{"formula": "MgSn(BO3)2", "sg": "R-3", "xc": "r2SCAN, without spin-orbit coupling, over all directions", "mean electron mass [m_e]": 0.73}
{"formula": "BaAl3Si", "sg": "I4mm", "xc": "DFT-r2SCAN", "shear modulus [GPa]": 38, "Young's modulus [GPa]": 95}
{"formula": "AuZn2Zr", "sg": "Fm-3m, no. 225", "case": "(210) surface plane", "xc": "DFT-r2SCAN", "surface energy [J/m2]": 1.32}
{"formula": "chalcopyrite As2BeSn", "case": "(110) surface plane", "xc": "DFT-r2SCAN", "ionization energy [eV]": 5.15}